HSE06 hybrid DFT predicts that RbTlSn2F6 (P1, No. 1) has a computed band gap of 4.27 eV.

r2SCAN meta-GGA predicts that Y3Ir (Pnma, No. 62) has a net magnetic moment of 0.00 μB/atom.

r2SCAN meta-GGA predicts that Sr2BC2N2(CN) (Cm) has a formation energy of -0.40 eV/atom.

r2SCAN+U predicts that K2NiPdF6 (R32, No. 155) has a largest atomic moment of 1.71 μB, a magnetisation of 0.00 T and a lead of parallel spins over the best other order of -290 meV per magnetic atom.

HISS gives HgBrCl (Pnma, No. 62) a computed band gap by HISS of 4.22 eV and a computed excess of the least direct gap over the band gap by HISS of 0.00 eV.

DFT (PBE) predicts that TaWMo2 (Fm-3m, No. 225) has a density of 14.12 g/cm³, an energy above competing phases of -30 meV/atom, a cohesive energy of 7.42 eV/atom and a states at Fermi level of 0.49 per eV per atom.

r2SCAN+U gives Ba4FeO5 (P4/nmm, No. 129) a net magnetic moment of 0.00 μB/atom.

r2SCAN+rVV10 fit to orders, Monte Carlo predicts that In2CrBr4 (Cmce) has a Curie temperature by the fit to orders of 302 K.

r2SCAN+rVV10 predicts that CaGdAgS3 (C2/m, No. 12) has a density of 5.04 g/cm³, an energy above competing phases of 44 meV/atom and a cohesive energy of 4.96 eV/atom.

r2SCAN+rVV10 predicts that TlBiPo2 (P6_3/mmc, No. 194) has a density of 9.35 g/cm³, an energy above competing phases of 12 meV/atom and a cohesive energy of 2.66 eV/atom.

r2SCAN meta-GGA predicts that Hf3P (I-4, No. 82) has a density of 12.40 g/cm³, an energy above competing phases of 13 meV/atom, a cohesive energy of 6.47 eV/atom and a states at Fermi level of 0.47 per eV per atom.

r2SCAN+U gives CsCoFeO4 (P31c, No. 159) a density of 4.05 g/cm³.